Formula, Space group, System, Method, Result
rock salt HfC, -, -, HISS, DOS within ~0.4 eV of EF 0.086 states/eV per atom
monoclinic Hf2Ti3Si4, "P2_1/c, no. 14", -, HSE, DOS within ~0.4 eV of EF 0.438 states/eV per atom
Ni7Cu2, P-62m, "neutral Ni vacancy (12-fold site), 27-atom cell", SOGGA, DOS within ~0.4 eV of EF 1.529 states/eV per atom; spin polarization near the Fermi level -57.16 %; net spin magnetization integrated over the cell 10.87 μ_B; largest atomic spin magnetic moment 0.683 μ_B
tetragonal Sc4PdIn3, "P4/mmm, no. 123", "tungsten replacing scandium (12-fold site), x_W = 6.25%", HISS, DOS within ~0.4 eV of EF 0.506 states/eV per atom